First-principles data

* clean GaAs(110) slab, surface Ga atom (bonded to 2 As, and to O of the adsorbate; 0.5 Å below the adsorbate-free surface's top heavy atom) beside reacted H2O2 (split into H2O (on Ga) and O (on As and Ga)), 0.74 nm⁻² coverage: HSE06 ΔSCF on r2SCAN+rVV10 geometries (remark: its lab check passed, but had no case like this; other products may be lower) Ga 2p3/2 CLS relative to the substrate component 0.52 eV